First-principles data

Calculations on a Cl atom (in Cl4Ta; bonded to Ta, and to Ga of the surface; Cl-Ta 2.71 Å, Cl-surface Ga 2.26 Å) of reacted TaCl5 (split into Cl4Ta (on Ga and O) and Cl (on Ga)) on β-Ga2O3 (010) surface without adsorbates (coverage 0.73 × 10¹⁴ cm⁻²) with PBEsol ΔSCF on r2SCAN+rVV10 geometries (remark: not checked against measurements; the surface is metastable, as it has a lower form; other products may be lower) yield a core-level Cl 2p3/2 binding-energy shift (relative to Cl bonded to Ta in gaseous TaCl5, a mean over 5 such atoms) of -1.04 eV.